We ran hybrid DFT (HSE06) on Cr incorporated on the Si sublattice (Cr_Si) in ordered Ge0.25Si0.75 [P-4m2] (chemically ordered alloy, 2g lattice site, coordination shell of 2 Si and 2 Ge with mean radius 2.38 Å) and found that its nearest-neighbour Cr–Si distance, charge state 0 is 2.45 Å, its magnitude of the Cr displacement from its lattice site for defect charge 0 is 0.03 Å, its nearest-neighbour Cr–Si distance, charge state -1 is 2.43 Å and its magnitude of the Cr displacement from its lattice site for defect charge -1 is 0.12 Å.